Computed values

A (110)-oriented surface of thortveitite (Sc2Si2O7) (5.1 Å film) was studied in DFT (LDA), where its ionization potential (IP) equals 7.27 eV.
Experimentally, SiO2 (amorphous) has an ionisation energy of 9.4 eV. Within LAK, a (100)-oriented surface of stishovite (SiO2) (6.3 Å film) is found to have an ionization potential (IP) of 9.19 eV.
Within DFT-HSE06, an Al2PAs(11-20) slab (space group R3m) (17.9 Å film) is found to have an ionization potential (IP) of 5.91 eV.
Within DFT-PBE, the (100) surface of LuTiO3Cl (space group C2/m) (4.8 Å film) is found to have an ionization potential (IP) of 6.74 eV.
a SrBaF4(11-20) slab (space group R-3m) (4.3 Å film) was studied in revTPSS, where its ionization potential (IP) equals 6.89 eV.
Within DFT-PBE, a Ga2PAs(100) slab (space group Pmn21) (5.9 Å film) is found to have an ionization potential (IP) of 5.23 eV.
a Sc3C2F(11-20) slab (space group P-3m1) (9.9 Å film) was studied in DFT-PBEsol, where its ionization potential (IP) equals 3.30 eV.
Within DFT-PBE, a neutral Te vacancy (3-fold site) in a sheet of Bi2Te3 (35-atom cell) is found to have an ionization potential (IP) of 4.87 eV.
a HfPdO3(11-20) slab (space group R-3) (8.2 Å film) was studied in DFT-r2SCAN (remark: doubtful: the cells may differ in a second way, such as a distortion that only some of them made, so their differences needn't come from the stated change), where its ionization potential (IP) equals 6.08 eV.
An isolated sheet of BiSbSeTe2 (space group P2/m) (1 layer) was studied in PBE+D3(BJ), where its ionization potential (IP) equals 5.09 eV.
Within revPBE+D3, an isolated sheet of In2TeSe (space group R3m) (2 layers) (remark: doubtful) is found to have an ionization potential (IP) of 5.65 eV.
Measurements on HgSe (F-43m) find an ionisation energy of 5.8 eV (photoelectric threshold). a wurtzite HgSe(11-20) slab (8.7 Å film) was studied in DFT-HSE06, where its ionization potential (IP) equals 5.94 eV.